Calculated properties

With r2SCAN, we obtain for molybdenum impurity at the CSL Σ3 (112)[11̄0] symmetric tilt boundary in face-centred cubic iridium (solute coverage of one atom per 0.72 nm²) (remark: not checked against measurements) an E_seg^FS (substitutional site in bulk Ir → most stable site on either fracture surface, negative = bound) of -0.16 eV.